Simulation summary

- rhombohedral Al2CuNaO4 in R-3m, No. 166, 2 + 2 superlattice: DFT (PBEsol) formation enthalpy -2.25 eV/atom
- cubic Cd3Ca in Pm-3m, No. 221: HSEsol calculated band gap 0.00 eV
- hexagonal RbBrF2 in P6_3/mmc, No. 194, +2% biaxial strain in the (0001) plane: hybrid DFT (HSE06) (remark: without LO-TO splitting) highest-frequency Γ mode without LO–TO splitting 511 cm-1
- trigonal VMoCr2N4 in P3m1, No. 156: DFT (PBEsol) DOS within ~0.2 eV of EF 0.542 states/eV per atom